DFT results

Q: What does HSEsol give for Ag<sub>2</sub>FeSnS<sub>4</sub> (Fmm2) ((001) biaxial strain, ε = -1%)?
A: The calculated VBM–CBM gap is 1.38 eV.

Q: What does BEEF-vdW give for NdSb<sub>2</sub>O<sub>4</sub>Cl (P4/mmm)?
A: The formation enthalpy is -2.03 eV per atom.

Task: estimate the HSE result for Ru<sub>7</sub>Ni (Fm-3m) (remark: doubtful: it includes the strain energy of another functional's geometry).
Answer: formation enthalpy 0.21 eV per atom

Q: What does PBEsol+DMFT give for La<sub>3</sub>TiAl<sub>2</sub>O<sub>9</sub> (P-3m1) (under biaxial strain of +3% in the (11-20) plane, other dimensions fixed)?
A: The calculated VBM–CBM gap is 0.29 eV.